Computed values

Calculations on Ga/Nb co-substituted Pca2₁ ZrO2 (Ga on 6.25% of cation sites, Nb on 6.25% of cation sites) (stress-free, one quasi-random Zr28Ga2Nb2O64 cell, uniform polarization reversal through the tetragonal structure) with HSE06 on r²SCAN+rVV10 geometries (remark: not checked against measurements) yield a transition-state energy for polarization switching, relative to the initial polar state of 17.2 meV per formula unit. With DFT (PBEsol), we obtain for charge-compensated V-doped polar orthorhombic ZrO2 (Pca2_1) with V on 12.5% and vacancies on 3.12% of the cation sites (stress-free, one quasi-random Zr27V4O64 cell, uniform polarization reversal with the polar and spacer layers swapping roles) (remark: not checked against measurements) a transition-state energy for polarization switching, relative to the initial polar state of 51.2 meV per formula unit, an energy difference between the reversed and initial states at fixed dopant positions of 21.6 meV per formula unit and a switched charge density along c divided by two (Ps) of 44.4 μC cm⁻². Calculations on wurtzite ZnO with Be on 4.17% of the cation sites (stress-free, one quasi-random Zn46Be2O48 cell, lowest unconstrained path found for polarization reversal in 48 formula units) with DFT-LDA (remark: not checked against measurements) yield a transition-state energy for polarization switching, relative to the initial polar state of 62.3 meV per formula unit. With DFT (PBEsol), we obtain for Zr-doped polar orthorhombic (Pca2_1) HfO2 with Zr on 50% of cation sites, the dopants filling adjacent cation planes normal to the polar phase's c axis in turn (stress-free, Hf16Zr16O64 cell, uniform polarization reversal with the polar and spacer layers swapping roles) (remark: not checked against measurements; another path to the same state is lower) a transition-state energy for polarization switching, relative to the initial polar state of 95.2 meV per formula unit.